Calculated properties

* monoclinic AuGa₁₅As₁₅I (Cm, monoclinic), (3 1 0) slab: r2SCAN surface energy σ 0.54 J m⁻²
* monoclinic NbV₃O₁₀ (P2₁, monoclinic), (0 0 1) slab: r2SCAN surface energy σ 0.45 J m⁻²
* hexagonal AcGe₂ (P6/mmm, hexagonal), (213̄0) slab: r2SCAN+rVV10 (remark: perhaps lowered by a distortion) surface energy σ 0.76 J m⁻²
* CsRbPt (P63/mmc), (0001) surface: r2SCAN+rVV10 (remark: may be polar) surface energy σ 0.45 J m⁻²
* orthorhombic BaBeGeO₄ (Pna2₁, orthorhombic), (1 1 0) slab: r2SCAN surface energy σ 0.83 J m⁻²
* L10 PtZn, (1 0 0) slab: r2SCAN surface energy σ 1.81 J m⁻²
* LaYB2O6 (P-1), (010) surface: r2SCAN surface energy σ 1.00 J m⁻²
* hexagonal Ca₂Y₂O₅ (P6₃mc, hexagonal), (213̄0) slab: r2SCAN+rVV10 surface energy σ 1.54 J m⁻²
* rhombohedral MgThGe₃O₉ (R3̄, rhombohedral), (0001) slab: r2SCAN surface energy σ 0.95 J m⁻²
* orthorhombic NaAlP₂ (P2₁2₁2₁, orthorhombic), (0 0 1) slab: r2SCAN surface energy σ 0.30 J m⁻²
* tetragonal ReAlGe (I4mm, tetragonal), (1 1 0) slab: r2SCAN surface energy σ 2.11 J m⁻²
* monoclinic Hg₂Cd₂TeSe₃ (C2, monoclinic), (0 1 1) slab: r2SCAN+rVV10 surface energy σ 0.35 J m⁻²